First-principles data

| Crystal | Space group | Case | Theory | Energy to release solid SiO2 [eV per formula unit of SiO₂] | First-step weight loss due to SiO2 release [%] |
|---|---|---|---|---|---|
| hexagonal Li2BaSiO4 | P63cm | species: SiO2, start: crystal | HSE | 2.11 | 12.3 |